Ca2Pd3CuAs4 (space group P-4m2) was studied in r2SCAN meta-GGA, where its elastic modulus c11 equals 123 GPa, its elastic modulus c12 equals 69.9 GPa, its elastic modulus c13 equals 91.7 GPa, its elastic modulus c33 equals 142 GPa, its elastic modulus c44 equals 24.0 GPa and its elastic modulus c66 equals 20.8 GPa.
Within r2SCAN meta-GGA, Sr3Mg2Ag4 (space group C2/m) is found to have an elastic modulus c11 of 51.0 GPa, an elastic modulus c12 of 23.2 GPa, an elastic modulus c13 of 25.2 GPa, an elastic modulus c22 of 64.1 GPa, an elastic modulus c23 of 33.8 GPa and an elastic modulus c33 of 57.3 GPa.